According to DFT (r2SCAN), ScRh5In4 (No. 123) has a principal component of the electric field gradient at the scandium site of 0.81 ×10²¹ V/m², an EFG asymmetry (Sc) of 0.00, a magnitude of CQ(Sc) of 4.30 MHz and a highest nuclear quadrupole resonance frequency of scandium of 0.921 MHz.
According to DFT (r2SCAN), TaMnNi4 (No. 216) has a μ_0M_s of 0.73 T and a spin polarization ratio at the Fermi level of -9 %.
At the r²SCAN+rVV10 shifted to the HSE06 gap level, RbYMgBr6 (No. 163) shows an ordinary refractive index at 589 nm of 1.77 and a RI at 589 nm (along c) of 1.75.
At the r²SCAN + SOC level, BaLaZnRuO6 (No. 82) shows a MAE/V of 0.13 MJ/m³ and a magnetocrystalline anisotropy (MCA) of 0.10 meV per magnetic atom.
According to r²SCAN+rVV10, NaInCl3 (No. 146) has a valence-band separation Ev1 − Ev2 of 1.67 eV.
According to r²SCAN+rVV10, C17H12Cl2N2O2Pb (No. 2) has an elastic tensor component C44 of 4.8 GPa, an elastic tensor component C55 of 10.9 GPa, an elastic tensor component C66 of 3.2 GPa, an elastic tensor component C14 of -2.8 GPa, an elastic tensor component C15 of -0.1 GPa and an elastic tensor component C16 of -2.1 GPa.
At the DFT (r2SCAN) level, Ba2Ag3Sn (No. 69) shows an unscreened plasma energy of the conduction electrons of 2.41 eV, a lowest principal unscreened plasma frequency of 1.09 eV, a position of the lowest plasmon resonance of 7.86 eV, a −Re(ε)/Im(ε) at a wavelength of 633 nm of 0.60, an αs (opaque sample) of 44 % and a light transmittance τv of a 10 nm layer of 43 %.
According to DFT (r2SCAN), Hf3ZrBN3 (Pm-3m) has an elastic tensor component C11 of 514 GPa, an elastic tensor component C12 of 112 GPa and an elastic tensor component C44 of 160 GPa.